Simulation summary

| crystal | space group | theory | result |
|---|---|---|---|
| In3Ga3P2As4 | P3m1 | PET-OMAD-S (machine-learned potential) | C44 26.64 GPa; ν_VRH 0.279; empirically estimated Vickers hardness 4.703 GPa; isotropic aggregate VP 4.439 km/s; polycrystalline transverse sound velocity 2.457 km/s; Debye temperature (elastic) 280.4 K |
| Hg2Zn2SSe3 | R3m | Stillinger-Weber (force field) | C44 21.00 GPa; ν_VRH 0.332; isotropic aggregate VP 3.765 km/s; polycrystalline transverse sound velocity 1.889 km/s; Debye temperature (elastic) 217.1 K |